Calculated properties

clean AlN(10-10) surface, ordered monolayer of the phosphonic acid C11H25O3P (R-PO(OH)2 → RPO3H* + H*, R = undecyl, H* on a surface anion), 2.59 molecules/nm², 2 per cell | optB88-vdW on rev-vdW-DF2 geometries (remark: not checked against measurements; protons moved, so the layer isn't quite the equation's product) | energy of reaction per attached molecule starting from the unfunctionalised substrate and the gas (negative if downhill) -7.65 eV
bare Mo(110), ordered monolayer of the alcohol C10H5F17O (R-OH → RO* + ½ H2, R = 1H,1H,2H,2H-perfluorodecyl), 2.86 molecules per nm², 1 per cell | rev-vdW-DF2 (remark: not checked against measurements) | energy of reaction per attached molecule starting from the unfunctionalised substrate and the gas (negative if downhill) -2.38 eV | reaction energy per unit area relative to the uncoated surface and gas-phase molecules (negative = favorable) -6.8 eV/nm² | bare-surface work function Φ0 4.85 eV
clean rutile GeO2(110) slab, ordered monolayer of the sulfonic acid C8H18O3S (R-SO3H → RSO3* + H*, R = octyl, H* on a surface anion), 4.2 molecules/nm², 3 per cell | r2SCAN+rVV10 on rev-vdW-DF2 geometries (remark: not checked against measurements; sensitive to the slab's thickness; not every molecule is bonded to the surface) | energy of reaction per attached molecule starting from the unfunctionalised substrate and the gas (negative if downhill) -2.71 eV
clean TiN(100) surface, ordered monolayer of the alcohol C10H5F17O (R-OH → RO* + ½ H2, R = 1H,1H,2H,2H-perfluorodecyl), 2.8 molecules/nm², 1 per cell | rev-vdW-DF2 (remark: not checked against measurements) | energy of reaction per attached molecule starting from the unfunctionalised substrate and the gas (negative if downhill) -1.85 eV | reaction energy per unit area relative to the uncoated surface and gas-phase molecules (negative = favorable) -5.2 eV/nm² | bare-surface work function Φ0 3.20 eV
Ge(111):H (1 H per topmost Ge), ordered monolayer of the alkene C20H40 (Ge-H* + R-CH=CH2 → Ge-CH2CH2R*, R = octadecyl), 3.61 molecules/nm², 1 per cell | BEEF-vdW on rev-vdW-DF2 geometries (remark: not checked against measurements) | energy of reaction per attached molecule starting from the unfunctionalised substrate and the gas (negative if downhill) -2.24 eV
bare Rh(111), ordered monolayer of the alkyne C14H26 (R-C≡CH → RCC* + ½ H2, R = dodecyl), 4.6 molecules per nm², 2 per cell | r2SCAN+rVV10 on rev-vdW-DF2 geometries (remark: not checked against measurements) | energy of reaction per attached molecule starting from the unfunctionalised substrate and the gas (negative if downhill) -3.19 eV | bare-surface work function Φ0 5.25 eV
bare Ni(111) surface, ordered monolayer of the phosphonic acid C7H9O3P (R-PO(OH)2 → RPO3H* + ½ H2, R = benzyl), 3.85 molecules/nm², 2 per cell | rev-vdW-DF2 (remark: not checked against measurements) | energy of reaction per attached molecule starting from the unfunctionalised substrate and the gas (negative if downhill) -1.83 eV | reaction energy per unit area relative to the uncoated surface and gas-phase molecules (negative = favorable) -7.1 eV/nm² | bare-surface work function Φ0 5.37 eV
clean ZrN(100) surface, ordered monolayer of the amine C18H39N (R-NH2 → RNH2*, R = octadecyl), 3.82 molecules/nm², 2 per cell | rev-vdW-DF2 (remark: not checked against measurements) | energy of reaction per attached molecule starting from the unfunctionalised substrate and the gas (negative if downhill) -2.44 eV | reaction energy per unit area relative to the uncoated surface and gas-phase molecules (negative = favorable) -9.3 eV/nm² | bare-surface work function Φ0 2.72 eV